Simulation summary

r²SCAN+rVV10 gives the (110) surface of monoclinic silver palladium oxide (Ag2PdO2) [C2/m, no. 12] (film thickness 8.5 Å) (remark: doubtful: it includes the strain energy of another functional's geometry) a surface energy σ of 1.67 J/m^2.
MACE-MPA-0+D3(BJ) (machine-learned potential) gives a neutral vacant S site (site 3 of 5) in trigonal W2MoS5Te [P3m1, no. 156] (vs. pure elements, 36 atoms/cell) a defect formation energy of 3.66 eV.
HISS predicts that monoclinic potassium strontium cadmium oxide (K2SrCd2O4) [C2/m, no. 12] has a theoretical band gap E_g of 3.36 eV.
r²SCAN gives orthorhombic Y6Zn5Sn intermetallic [Immm, no. 71] a DOS within ~0.4 eV of E_F of 0.658 states/eV per atom.
PBEsol predicts that tetragonal lanthanum ruthenium iron silicide (LaRuFeSi2) [I-4m2, no. 119] has an E_f of -0.75 eV per atom.
r²SCAN predicts that orthorhombic In4PAsSb2 [Amm2, no. 38] has a volume per atom of 31.0 Å³/atom.
HSE06 gives orthorhombic Ta3MoAsP3 [Amm2, no. 38] a DOS within ~0.4 eV of E_F of 0.274 states/eV per atom.
r²SCAN+D3(BJ) gives a Sn atom occupying a N lattice site in monoclinic AgNCO [P21/m, no. 11] (1 in every 8 substituted) a mean nearest-neighbor distance d_NN of the dopant site of 2.211 Å and a ΔV_atom/V_atom of 10.61 %.
LDA gives a sheet of PuOI [P4/nmm] (2 layers) (remark: doubtful) a DOS within ~0.2 eV of E_F of 2.075 states/eV per atom and a spin polarisation near the Fermi level of 100 %.
MS-B86bl gives the (100) surface of tetragonal barium silver antimonide (BaAg4Sb2) [P42/mnm, no. 136] (film thickness 12.7 Å) (remark: doubtful: it includes the strain energy of another functional's geometry) a surface energy σ of 0.43 J/m^2.
HISS gives an isolated sheet of monoclinic USb2O6 [C2/m, no. 12] (N = 2 layers) a VBM depth below vacuum of 6.83 eV.
r²SCAN gives an I atom occupying a Se lattice site (next to 4 Zn) in trigonal HgZn2SeTe2 [P3m1, no. 156] (1 in every 6 substituted) an a of 4.385 Å, a unit cell dimension c of 21.36 Å, a doped-site bond distance d_avg, averaged over the 4 nearest neighbours of 2.970 Å and a ΔV_atom/V_atom of 3.108 %.
HISS gives orthorhombic LiCd3Ti4Al4Ga4 [Fmm2, no. 42] a DOS within ~0.4 eV of E_F of 0.269 states/eV per atom and an energy relative to the composition-weighted average of CdTiAlGa and LiTiAlGa in their Pmm2 forms of 7.023 meV/atom.
HSE06 gives the (100) surface of orthorhombic Ba6Au2Al intermetallic [Fmmm, no. 69] (film thickness 11.4 Å) a workfunction of 2.47 eV.
r²SCAN+D4 gives a neutral H interstitial defect in cubic AuZn intermetallic [P213, no. 198] (in the zinc-rich limit, using a cell of 32 atoms) a defect formation energy of 0.93 eV.
MACE-MPA-0 (machine-learned potential) gives Nb2VCr21 [C2/m] a Voigt–Reuss–Hill shear modulus of 100.1 GPa, a modulus of elasticity (Hill average) of 262.1 GPa, an ω_max(Γ) of the simulation cell of 337.2 cm⁻¹, an energy relative to the composition-weighted average of VCr7 and NbCr7 in their P4/mmm forms of 1.641 meV/atom, a Poisson's ratio ν_H in the Hill approximation of 0.308 and a longitudinal sound velocity v_l (polycrystalline) of 7.007 km s⁻¹.
PBEsol predicts that hexagonal scandium oxide (Sc3O) [P63/mcm, no. 193] has a DOS within ~0.4 eV of E_F of 1.071 states/eV per atom.
PBEsol gives monoclinic Cu3AgCd2Ge2S4Se4 [C2, no. 5] an E_f of -0.35 eV per atom.
HSE06 predicts that a (100)-oriented orthorhombic La5PAs4 surface [Immm, no. 71] (film thickness 4.3 Å) (remark: doubtful: it includes the strain energy of another functional's geometry) has a surface energy σ of 0.98 J/m^2.
r²SCAN gives tetragonal SrAg6Sn2 intermetallic [P4/mmm, no. 123] an a of 4.662 Å and a unit cell dimension c of 9.142 Å.
r²SCAN gives orthorhombic Ir2Ni12CuAg intermetallic [Cmmm, no. 65] an average nearest-neighbor distance around Ag (CN = 12) of 2.600 Å.
optB88-vdW gives the (110) surface of tetragonal YScRuAg intermetallic [P4mm, no. 99] (film thickness 11.7 Å) a workfunction of 3.17 eV.
PBEsol predicts that vanadium at a substitutional site in fcc copper (6.25% V doping) has a DOS within ~0.4 eV of E_F of 0.489 states/eV per atom, a spin polarisation near the Fermi level of 19.77 %, a net spin magnetic moment per cell of 2.515 Bohr magnetons and a maximum spin magnetic moment on a single atom of 1.710 Bohr magnetons.
LDA predicts that trigonal sodium strontium oxide (Na2SrO2) [P-3m1, no. 164] (remark: doubtful: it includes the strain energy of another functional's geometry) has an E_f of -2.15 eV per atom.